First-principles data

ordered Sr0.25Ca0.75O (space group #221) by rSCAN (remark: doubtful: it includes the strain energy of another functional's geometry) → energy of mixing ΔE_mix (reference states: SrO and CaO, both in space group Fm-3m) 46.43 meV/atom